{"compound": "hexagonal Ca₂Pd₃Sb", "space_group": "P6₃/mmc", "system": "(10-10)-oriented surface, film thickness 4.8 Å", "method": "LDA", "density of states within about 0.2 eV of the Fermi energy [states/eV per atom]": 0.614}